Calculated properties

At the r2SCAN level, Ba$_2$PaOsO$_8$ (barium protactinium osmium oxide) (space group P$\bar{1}$) shows a volume of 19 Å³/atom. At the r²SCAN+rVV10 level, Rh2SeSCl2 (space group Cm) shows an electron mass (at 8° from c) of 0.34 m_e, an electron mass (along b) of 0.89 m_e and an electron mass (at 8° from the normal to the bc plane) of 2.0 m_e. According to r2SCAN, AgPdTe (silver palladium telluride) (space group F$\bar{4}$3m) has an electrons per atom (filled shells, Te 5p) of 4.3 and a band centre from the Fermi level (filled shells, Te 5p) of -3.70 eV. According to r2SCAN, Sc$_2$Co$_2$Si (scandium cobalt silicide) (space group Immm) has an electrons per atom (filled shells, Sc 3d) of 1.9, a band centre from the Fermi level (filled shells, Sc 3d) of -1.97 eV, an electrons per atom (filled shells, Co 3d) of 7.9, a band centre from the Fermi level (filled shells, Co 3d) of -2.04 eV, an electrons per atom (filled shells, Si 3p) of 3.3 and a band centre from the Fermi level (filled shells, Si 3p) of -3.41 eV. At the r2SCAN level, D03-ordered Fe$_3$Al shows an interband ε2 (3 eV) of 14 and an interband ε2 (5 eV) of 5.7. According to r²SCAN+rVV10, Tl3Ac2ScSe6 (space group C2/m) has a formation energy of -1.5 eV/atom. At the r2SCAN level, MgHfIrGa (space group F-43m) shows a shear modulus of 44.1 GPa, a Young's modulus of 120 GPa, a Poisson ratio of 0.36, a density of 11.6 g/cm³, a hydrostatic bulk modulus of 144 GPa and a universal anisotropy index of 3.1. According to r²SCAN+rVV10, C$_{14}$H$_{18}$N$_2$O$_4$ (space group P$\bar{1}$) has an energy above hull of 162 meV/atom, a cohesive energy of 4.79 eV/atom and a density of 1.49 g/cm³. At the r2SCAN level, NaEu$_2$O$_3$ (sodium europium oxide) (space group Immm) shows a formation energy of -2.8 eV/atom. According to r2SCAN, Li$_2$Pd$_2$Cd$_2$InSn (space group P$\bar{4}$m2) has a permittivity at 633 nm (ε1) of -3.6 and a permittivity at 633 nm (ε2) of 8.3. According to r²SCAN+rVV10, RbAgPuSe$_3$ (rubidium silver plutonium selenide) (space group Cmcm) has a field gradient Vzz (Rb) of 1.63 ×10²¹ V/m², a field gradient's asymmetry (Rb) of 0.02, a quadrupole coupling size (Rb) of 5.26 MHz, a highest NQR line (Rb) of 2.63 MHz, a field gradient Vzz (Ag) of -3.33 ×10²¹ V/m² and a field gradient's asymmetry (Ag) of 0.12. According to r2SCAN, NaSmGeO$_4$ (space group Pnma) has a quadrupole coupling size (Ge) of 29.4 MHz and a highest NQR line (Ge) of 4.51 MHz. At the r2SCAN level, CuZrTiO$_5$ (copper zirconium titanium oxide) (space group P2$_1$2$_1$2$_1$) shows a bulk modulus of 157 GPa. At the r2SCAN level, SrCu$_4$Sb$_2$ (strontium copper antimonide) (space group P4$_2$/mnm) shows a width of hyperbolic range of 0.00 eV and a mean interband ε2 from 800 to 2500 nm of 23. According to r²SCAN+rVV10, CsTbCdSe$_3$ (cesium terbium cadmium selenide) (space group Cmcm) has a mean Bader charge (Cs) of 0.81 e, a mean Bader charge (Tb) of 1.89 e, a mean Bader charge (Cd) of 0.65 e and a mean Bader charge (Se) of -1.12 e. According to r2SCAN, SnTaO3 (space group C2) has a sunlight absorbed by an opaque piece of 71 %, a daylight through a 10 nm film of 46 %, a width of hyperbolic range of 0.00 eV and a mean interband ε2 from 800 to 2500 nm of 6.1.